Calculated properties

## orthorhombic TiTaSi4 in Amm2, no. 38
LDA results
density of states within about 0.4 eV of the Fermi level: 0.412 states/eV per atom

## tetragonal Au2Pb in I4_1/amd, no. 141
WC results
calculated band gap: 0.00 eV
observed: Au2Pb (Fd-3m): band gap = 0 eV (a metal, no gap)

## rocksalt strontium telluride, I dopant on a Te site (I_Te), substitution level 1/16
LDA results
remark: doubtful: it includes the strain energy of another functional's geometry
substitution energy: 0.41 eV

## cubic mercuric telluride in F-43m, no. 216, (110) surface, 6.9 Å thick
r²SCAN results
ionization energy: 5.09 eV
observed: HgTe (F-43m): ionisation energy = 5.5 eV (photoelectric threshold)

## HfTi3N2 in Amm2, Sn substituting for Ti (site 2 of 2), 8.33% Sn
rev-vdW-DF2 results
density of states within about 0.4 eV of the Fermi level: 0.536 states/eV per atom

## InGaAl2N4 in I-4, (100) surface, 9.2 Å film
HSE06@PBE results
ionization energy: 5.47 eV

## monoclinic NiCu in C2/m, no. 12, (100) surface, 8.1 Å thick
vdW-DF-C09 results
density of states within about 0.2 eV of the Fermi level: 1.168 states/eV per atom
spin polarisation near the Fermi level: -56.15 %
largest spin moment on one atom: 0.335 μB

## orthorhombic HfNiSi2 in Pmn2_1, no. 31, (100) surface, 3.8 Å thick
PBEsol results
work function: 4.47 eV

## zinc-blende GaAs in F-43m, (110) surface, 14.2 Å film
PBE results
ionization energy: 4.91 eV
observed: ionisation energy = 5.4 eV (single crystal, (110) face, cleaved surface, photoelectric yield spectra)

## hexagonal gallium(II) sulfide in P6_3mc, no. 186, isolated sheet, 3-layer stack
MS2 results
electron effective mass: 0.51 electron masses

## tetragonal ordered Al0.5In0.5Sb in P-4m2, no. 115
LDA results
volume: 30.8 Å³ per atom

## rhombohedral scandia in R-3c, no. 167, (0001) surface, 7.2 Å thick
r²SCAN results
surface energy: 1.40 J/m²

## trigonal Al2Ga2Te2SeS in P3m1, no. 156
r2SCAN+rVV10 results
remark: doubtful: it includes the strain energy of another functional's geometry
formation energy: -0.54 eV per atom

## rock-salt TiN in Fm-3m, (001) surface, 12.7 Å film
RPBE results
work function: 2.72 eV
observed: TiN (Fm-3m): work function = 4.6 eV

## tetragonal HgMnTe2 in P-4m2, no. 115, In dopant on a Hg site (In_Hg), substitution level 1/8
PBE results
lattice constant a: 4.591 Å
lattice constant c: 6.398 Å
mean distance from the doped site to its 4 nearest neighbours: 2.891 Å
change in volume per atom: 0.704 %

## monoclinic ordered Hf0.25Ti0.75O2 in Pm, no. 6
HSE03 results
calculated widest gap near the Fermi level: 4.223 eV
calculated gap between filled and empty levels: 4.223 eV

## BiSbSeTe2 in R3m
PBE+D3(BJ) results
elastic constant C33: 51.23 GPa
elastic constant C44: 35.84 GPa

## cubic ordered Si0.875Ge0.125 in P-43m, no. 215
PET-MAD-S 1.6 (machine-learned potential) results
shear modulus (Hill average): 54.11 GPa
Young's modulus (Hill average): 133.9 GPa
energy of mixing from Ge and Si in the Fd-3m structure: 0.623 meV/atom
Poisson's ratio (Hill average): 0.237
Vickers hardness (empirical estimate): 8.171 GPa
longitudinal speed of sound in a polycrystal: 7.581 km/s

## WMo2ReS8, isolated sheet
PBE results
work function: 4.11 eV

## CaMgCr4O8 in F-43m
rigid-ion Morse (force field) results
remark: not the ground state
transverse speed of sound in a polycrystal: 3.297 km/s
elastic Debye temperature: 491.9 K

## rhombohedral PdNi in R-3m, no. 166
PBEsol results
magnetic moment: 0.53 μB per atom

## Hf2Zr3O10 in I4/mmm, N substituting for O (site 3 of 3), 10% N
rSCAN results
largest spin moment on one atom: 0.467 μB

## hexagonal YPt5 in P6/mmm, no. 191
PBEsol results
formation energy: -0.65 eV per atom

## ReRh, (110) film, about 10 Å thick ({100} on the underlying cubic axes), with Co for the outermost Rh
PBE results
mean distance to the nearest neighbour: 2.558 Å
height between the outermost atoms: 7.393 Å
distance from a replaced site to the nearest atom of the rest of the film: 2.505 Å